Q: What does SG4 give for a neutral indium vacancy defect (v_In) (next to 1 N and 3 P) in Al₂In₄N₃P₃ [Cm] (36-atom supercell)?
A: The density of states within about 0.4 eV of the Fermi level is 0.126 states/eV per atom.